Calculated properties

Calculations on triclinic NiIn3O6 in P-1 with r2SCAN+U yield a volume of 12.0 Å³ per atom.
With r²SCAN, we obtain for W2Ge in P4/nmm a formation energy of 0.08 eV per atom.